Computed values

| compound | method | remark | reaction energy E_rxn, non-interacting separate adsorbates [eV] |
|---|---|---|---|
| CCHCHCHC(C)CHC* + O* → CCHC(C)CHCCHC* + OH* step on the (10-11) surface of Ru | rev-vdW-DF2 | not checked against measurements | 0.16 |
| CCHCHCCCHO* + O* → CCHCHCCCO* + OH* step on the (211) surface of Ir | optB88-vdW//rev-vdW-DF2 | not checked against measurements | 0.20 |